BaSe2 (space group C2/c, monoclinic) by PBEsol, with HSE06's band energies → size of the Seebeck coefficient with 10¹⁸ electrons per cm³, by that model 430 μV/K, electrons' density-of-states mass on HSE06's bands 0.79 mₑ, acoustic phonons' share of the holes' resistance, to the nearest 5% 5 %, momentum relaxation time of holes 4 fs, hole mobility from full matrix elements, along the best axis 8 cm²/(V s), size of the Seebeck coefficient with 10¹⁸ holes per cm³, by that model 630 μV/K